First-principles data

LaCuGe2 in R-3m, No. 166
functional: hybrid DFT (HSE06)
mean atomic volume: 20.3 Å3/atom